Compound, Space group, Theory, Theoretical band gap [eV]
AuLaO, P4/nmm, HSE, 0.4
VZnO₃F, Pmn2₁, r2SCAN+rVV10, 1.7